DFT results

Formula & Case & Functional & Energy per atom referenced to form 1 in space group P63mc [meV atom⁻¹] \\
\hline
4H-zinc monoselenide & P63mc (form 2) before relaxation & Stillinger-Weber (force field) & 0.000 \\